Simulation summary

Calculations on ScIn2GaO6 (space group R3) with WC yield an enthalpy of mixing ΔH$_{mix}$ from the R3 end members ScIn$_{3}$O$_{6}$ and ScGa$_{3}$O$_{6}$ of 16.66 meV/atom. Calculations on Ga$_{2}$InO$_{6}$Sc (space group R3, No. 146) with PBE0 (remark: doubtful: it includes the strain energy of another functional's geometry) yield an enthalpy of mixing ΔH$_{mix}$ from the R3 end members ScIn$_{3}$O$_{6}$ and ScGa$_{3}$O$_{6}$ of 9.916 meV/atom.